Computed values

Crystal, Symmetry, System, Theory, Remark, Result
Mg2Y3Au3Zn, Amm2, "(010) surface, 13.0 Å film", r2SCAN meta-GGA, -, density of electronic states g(E) within roughly 0.2 eV on either side of the Fermi level 0.796 states/eV per atom
AmCl3, P63/m, "(10-10) surface, 12.7 Å film", PBEsol+SOC, doubtful, density of electronic states g(E) within roughly 0.2 eV on either side of the Fermi level 1.573 states/eV per atom
Ni2PtGe4, R-3m, "(10-11)-oriented surface, 9.8 Å thin film", r2SCAN meta-GGA, -, density of electronic states g(E) within roughly 0.2 eV on either side of the Fermi level 0.425 states/eV per atom
Y3ScIn4, -, "(110) film, about 10 Å thick, with Ga for the outermost In", DFT-LDA, -, density of electronic states g(E) within roughly 0.2 eV on either side of the Fermi level 0.812 states/eV per atom
Co7Rh3, Amm2, "(110)-oriented surface, 3.9 Å thin film", HSE06 hybrid DFT, -, density of electronic states g(E) within roughly 0.2 eV on either side of the Fermi level 0.261 states/eV per atom; spin polarisation near the Fermi level 13.35 %; largest single-site spin moment (m_max) 2.352 Bohr magnetons
Pt, I4/mmm, "(110)-oriented surface, 16.6 Å thin film", HSE06 hybrid DFT, -, density of electronic states g(E) within roughly 0.2 eV on either side of the Fermi level 0.920 states/eV per atom
Sc3NiCu2, Cmmm, -, DFT (PBEsol), -, density of electronic states g(E) within roughly 0.2 eV on either side of the Fermi level 0.710 states/eV per atom; polycrystalline shear modulus in the Voigt-Reuss-Hill approximation 44.46 GPa; Hill-averaged Young's modulus 116.9 GPa; ν_VRH 0.314; aggregate compressional wave velocity VP 5.455 km/s; transverse sound velocity vt of the polycrystalline aggregate 2.838 km/s
Ag2RhSr4, C2/m, "(110)-oriented surface, 4.4 Å thin film", r2SCAN meta-GGA, -, density of electronic states g(E) within roughly 0.2 eV on either side of the Fermi level 0.524 states/eV per atom
Ag4AuPd, C2/m, "(100)-oriented surface, 8.5 Å thin film", DFT (PBEsol), -, density of electronic states g(E) within roughly 0.2 eV on either side of the Fermi level 0.315 states/eV per atom
Ca2Mg6Y, P6/mmm, -, r2SCAN meta-GGA, doubtful, density of electronic states g(E) within roughly 0.2 eV on either side of the Fermi level 0.752 states/eV per atom
Fe5Si, P-3m1, "(11-20) surface, 3.9 Å film", HSE12s, -, density of electronic states g(E) within roughly 0.2 eV on either side of the Fermi level 0.305 states/eV per atom; spin polarisation near the Fermi level -19.02 %; largest single-site spin moment (m_max) 3.220 Bohr magnetons
Ni3Co, R-3m, "(10-10)-oriented surface, 4.2 Å thin film", r2SCAN meta-GGA, -, density of electronic states g(E) within roughly 0.2 eV on either side of the Fermi level 1.057 states/eV per atom; spin polarisation near the Fermi level -71.44 %; largest single-site spin moment (m_max) 2.065 Bohr magnetons
PtIn2, Fm-3m, -, r2SCAN meta-GGA, -, density of electronic states g(E) within roughly 0.2 eV on either side of the Fermi level 0.362 states/eV per atom; mean magnitude of the group velocity on the Fermi surface 11.94 10⁵ m/s
IrCu, C2/m, "(100) surface, 17.1 Å film", HSE06 hybrid DFT, -, density of electronic states g(E) within roughly 0.2 eV on either side of the Fermi level 0.737 states/eV per atom
SnZnCoRh, F-43m, "(110)-oriented surface, 8.6 Å thin film", HSE06 hybrid DFT, -, density of electronic states g(E) within roughly 0.2 eV on either side of the Fermi level 0.338 states/eV per atom; spin polarisation near the Fermi level -10.93 %; largest single-site spin moment (m_max) 1.826 Bohr magnetons
Hf2ZrMo3N6, P-62m, "(10-10) surface, 8.8 Å film", r2SCAN meta-GGA, -, density of electronic states g(E) within roughly 0.2 eV on either side of the Fermi level 0.451 states/eV per atom